Calculated properties

TM gives MoNbS3Se [Pm] (remark: doubtful: it includes the strain energy of another functional's geometry) a ΔEf of -1.01 eV atom⁻¹.